Calculated properties

## Ba2AuAs (space group R3m)
GGA-PBEsol results
CBM effective mass: 0.37 mₑ

## Ta2WMoC4 (space group Amm2)
BEEF-vdW results
calculated bandgap: 0.00 eV

## CaNi4O8 (space group R-3m), +1% biaxial strain in the (0001) plane
HSE06 results
magnetization M: 0.15 μB/atom

## AgIn3As2Se2 (space group P-4m2)
SevenNet-l3i5 (machine-learned potential) results
mean atomic volume: 29.3 Å3/atom